Simulation summary

Task: estimate the DFT-PBEsol result for a (010) slab of BeZn2S2Se (Imm2) (16.7 Å film).
Answer: calculated smallest direct gap 2.578 eV